DFT-r2SCAN predicts that interstitial H next to interstitial O in bixbyite In2O3 (space group Ia-3) (charge +1, C1 symmetry, local vibrational mode: the 2nd highest of 4, a bend or wag of H across its bond to O) has a harmonic wavenumber of 1362 cm⁻¹, a harmonic mode frequency ω (80-site supercell, Brillouin zone sampled at one point) of 1363 cm⁻¹ and a harmonic LVM frequency ω after D-for-H substitution at the defect of 970 cm⁻¹.

HISS predicts that interstitial Ga in InGaZnO4 (space group P2/m) (with its cations ordered, net spin 1 μB at charge +2 and 0 μB at charge +1, in a metastable form at charge +2) (remark: one charge is never the lowest (negative U); the same atoms are lower as another defect; such values missed their lab check) has an E_rel (q = +2, from the q = +1 geometry) of 1.09 eV, a Huang–Rhys factor S for relaxation in charge state +2 from the geometry of charge state +1 of 21, an effective phonon energy ħΩ in charge state +2, along the +2/+1 configuration coordinate of 47 meV, an E_rel (q = +1, from the q = +2 geometry) of 0.88 eV, a Huang–Rhys factor S for relaxation in charge state +1 from the geometry of charge state +2 of 18 and an effective phonon energy ħΩ in charge state +1, along the +2/+1 configuration coordinate of 45 meV.

DFT (LDA) predicts that rock-salt AlN doped with 4.17 at.% Gd (cation basis) (zero stress, one Al46Gd2N48 special quasirandom structure (SQS)) (remark: not checked against measurements) has an a of 4.067 Å.

r2SCAN+rVV10 predicts that the reaction O-H* + Hf(MeCp)2Me(OMe) → O-Hf(MeCp)2(OMe)* + CH4 (Hf(MeCp)2Me(OMe) = methoxo(methyl)bis(methylcyclopentadienyl)hafnium) at a full inhibitor layer of acetylacetone (enol) (bound by Hacac + OH* → C5H7O2* + H2O; 3.3 per nm²) on a-HfO2 with an OH site density of 6.7 sites/nm² (supercell area of 1.19 nm²) (remark: not checked against measurements; a surface atom is drawn up, over an unknown barrier; one patch of a glass that a learned potential made) has a reaction energy with the products still adsorbed, referenced to the separated reactants of 0.17 eV.

r2SCAN + spin-orbit coupling gives tetragonal Mo3B2 (space group P4/mbm) (remark: not checked against measurements) a ballistic-limit conductance per cross-sectional area, current crossing the (001) plane of 0.778 ×10¹⁵ S/m², a ballistic-limit conductance per cross-sectional area, current crossing the (100) plane of 0.882 ×10¹⁵ S/m², a ballistic-limit conductance per cross-sectional area, current crossing the (110) plane of 0.851 ×10¹⁵ S/m², a ballistic-limit conductance per cross-sectional area, current crossing the (101) plane of 0.775 ×10¹⁵ S/m², a ballistic-limit conductance per cross-sectional area, current crossing the (111) plane of 0.786 ×10¹⁵ S/m² and an orientation-averaged ballistic conductance per unit area of 0.830 ×10¹⁵ S/m².

a collision-limit estimate on ωB97M-V//PBE0-D3(BJ) gives the gas-phase reaction [MoCp(CO)3]2 → 2 MoCp(CO)3 (remark: not checked against measurements) a common logarithm of an upper bound on the high-pressure-limit rate constant in s⁻¹ at 200 °C of 4.7, a common logarithm of an upper bound on the high-pressure-limit rate constant in s⁻¹ at 300 °C of 7.7 and a common logarithm of an upper bound on the high-pressure-limit rate constant in s⁻¹ at 400 °C of 9.7.

ωB97M-V//ωB97X-D3(BJ) gives gaseous Ru(CO)3 (name: tricarbonylruthenium) a Ru 4d character of the excess-electron orbital in the relaxed anion of 35 %, a C 2p character of the excess-electron orbital in the relaxed anion of 29 %, an O 2p character of the excess-electron orbital in the relaxed anion of 12 %, a C 2s character of the excess-electron orbital in the relaxed anion of 11 %, a portion of the geometry-optimised anion's extra-electron orbital falling outside the shells occupied in the free atoms of 10 % and a r.m.s. radius of the attached electron's orbital in the geometry-optimised anion of 1.9 Å.

r2SCAN-D4//ωB97X-D3(BJ) gives the gas-phase dissociative electron attachment e⁻ + MgH(NEtMe) → Mg(NEtMe)⁻ + H (remark: not checked against measurements) a thermodynamic threshold energy at 0 K of 1.85 eV.

ωB97M-V//ωB97X-D3(BJ) predicts that gaseous InMe2(SMe) (name: (methanethiolato)dimethylindium) has a r.m.s. radius of the attached electron's orbital in the geometry-optimised anion of 2.3 Å.

PBE0-D3(BJ)//ωB97X-D3(BJ) predicts that gaseous Ru(acac)(cod)⁺ (triplet, cation of: (acetylacetonato)(1,5-cyclooctadiene)ruthenium) has a S–T gap E_singlet − E_triplet (without ZPVE) of 0.41 eV.

optB88-vdW//rev-vdW-DF2 gives cyclo[CH2CH2CH2CHCH]* → cyclo[CH2CH2CHCHCH]* + H* on Ir(211) (remark: the same calculation in rev-vdW-DF2 missed its lab check) an activation energy from the adsorbed reactant of 0.29 eV and a transition-state energy relative to the gas-phase reactant of -1.84 eV.

DFT-r2SCAN predicts that In-site-doped InP (F-43m) with 7.3×10²⁰ Si atoms per cm³ (3.7% of that sublattice) (host at its undoped r2SCAN+rVV10 lattice constants, with regularly spaced neutral dopants) (remark: not checked against measurements) has a spin–orbit coupling (SOC) contribution to the Fermi level position above the conduction band bottom for rigid-band filling of the pure host to the same electron density of -0.002 eV.

transition-state theory on rev-vdW-DF2//r2SCAN+rVV10 gives MoCl5 adsorbed on a full inhibitor layer of ethanol (bound by EtOH + OH* → C2H5O* + H2O; 5.6 per nm²) on Cu2O(100) with 5.6 bridging OH per nm² (a model of copper's native oxide) (1.43 nm² cell, gas at 10 Pa) (remark: not checked against measurements; the adsorbed precursor is ionized, so this holds only at about one per cell; with estimated vibrations) a log10 of the equilibrium fractional coverage of the molecular (non-dissociated) precursor state at 400 °C, ignoring its reactions of -7.2.

ωB97X-D3(BJ) predicts that the gas-phase protolysis HfF4 + CH3OH → Hf(CH3O)F3 + HF has a ΔS_rxn at 298 K and 1 bar of -4.0 J/(mol K) and a change in zero-point energy on reaction of -6.3 kJ mol⁻¹.

DFT-r2SCAN gives (0001) cleavage with C occupying interstitial sites on the fracture plane in hexagonal Ru (space group P63/mmc) (carbon sheet concentration 3.95/nm², equivalent to 1 in every 4 primitive planar cells, neutral supercell, split at an interlayer distance of 2.13 Å and then relaxed, C on the exposed face) a C Bader charge of -0.63 e, a closest C-Ru contact of 1.922 Å and a vertical position of C with respect to the outermost host atom (positive outward) of 1.00 Å.

PBE0-D3(BJ)//ωB97X-D3(BJ) predicts that the gas-phase dissociative electron attachment e⁻ + Ir(CO)(PF3) → Ir(PF3)⁻ + CO (remark: not checked against measurements; includes a large, rough spin-orbit shift; a ground state's spin is unsure) has a thermodynamic threshold energy at 0 K of 1.02 eV.

r2SCAN+rVV10 predicts that EtSH adsorbed on 4H-SiC(0001), with one OH on each top Si atom (intact molecule, surface coverage 1.02 nm^-2) (remark: not checked against measurements; an idealized termination) has an energy of adsorption, negative when adsorption is favorable of -0.38 eV.

r2SCAN+rVV10 gives the reaction O-H* + SiH2(NEt2)2 → O-SiH2(NEt2)* + HNEt2 (first ligand exchange) on hydroxyl-terminated α-Al2O3(0001), 15.3 bridging OH per nm² (surface supercell of 1.37 nm²) a r(Si-O), bond formed, in the product geometry of 1.62 Å.

B3LYP-D4/C-PCM gives the transition state in the aqueous cleavage of the Si-N bond of Si(NH2)-NH at a corner of the cage Si4(NH)6, whose other corners bear H (a cluster model of silicon nitride) by H3PO4 (3 further explicit waters, etchant at 1 mol/L, direct path with no adduct; at this point: Si-O forms and Si-N breaks) a Si–N distance to the leaving group of 1.917 Å, an imaginary-mode frequency ν_i (magnitude) of 74 cm⁻¹, a silicon–oxygen separation along the forming bond of 2.502 Å and an entering group–reaction centre–leaving group angle of 176 °.

transition-state theory on r2SCAN+rVV10 predicts that the reaction O-[C4H12NSi]* + Ru(EtCp)(NC4H4) → O-Ru(NC4H4)* + [C4H12NSi]EtCp (Ru(EtCp)(NC4H4) = (ethylcyclopentadienyl)(pyrrolyl)ruthenium) at a full inhibitor layer of bis(dimethylamino)dimethylsilane (bound by SiMe2(NMe2)2 + H* → SiC4H12N* + C2H7N; 2.1 per nm²) on a-SiO2 with an OH site density of 4.1 sites/nm² (1.45 nm² surface unit cell, gas-phase pressure of 10 Pa) (remark: not checked against measurements; a higher saddle may lie on the way; from a constrained structure, not a true saddle; one patch of a glass that a learned potential made; the slab has a lower form; with estimated vibrations) has a log₁₀ of the net reaction rate per surface site (s⁻¹) at 150 °C, side reactions ignored of -38.8, a log₁₀ of the net reaction rate per surface site (s⁻¹) at 250 °C, side reactions ignored of -31.8 and a log₁₀ of the net reaction rate per surface site (s⁻¹) at 350 °C, side reactions ignored of -27.0.

RPBE//rev-vdW-DF2 predicts that the dissociation of adsorbed Mo(CH2CHCHCH2)3 into adsorbed Mo(CH2CHCHCH2)2(CH2CHCHCH) and H on Mo(110) (remark: this method puts whole depositions too far uphill) has an energy change of the surface reaction, each species adsorbed on its own of -1.14 eV.

r2SCAN+rVV10 predicts that pseudomorphic Co on monolayer h-BN (remark: this method missed its lab check on wetting) has an E_b(1 ML) = (E_slab + N E_atom − E_ML/slab)/N of 3.30 eV.

HSE06 on r2SCAN geometries gives cubic C (space group Fd-3m) (under uniaxial strain perpendicular to (111), in-plane lattice parameters fixed) (remark: on a coarse k-mesh that may miss the band edges) a bandgap at the r2SCAN peak stress of 1.95 eV.

DFT-r2SCAN predicts that an O atom (bonded to 1 In, 1 Ga and 2 Zn; 3.93 Å from the defect) at interstitial H (charge -1; as a hydroxyl; nearest metals Zn at 2.4 Å, In at 2.5 Å, Zn at 2.7 Å, Zn at 2.7 Å and In at 2.9 Å) in a-In–Ga–Zn–O with cation ratio In:Ga:Zn = 2:1:2 (remark: not checked against measurements; a learned potential made the glass; metals trap two of the electrons, and in HSE06 such forms are almost never as stable as charge +1; includes a lasting rearrangement of the glass; without the cell's charged background, about 0.2 eV higher per unit of positive charge; with the core hole its sign may differ) has an initial-state ΔBE(O 1s) vs. the O mean in the defect-free film of 0.33 eV and an initial-state O 1s core-level shift (CLS) from the same atom's binding energy in the pristine structure of 0.31 eV.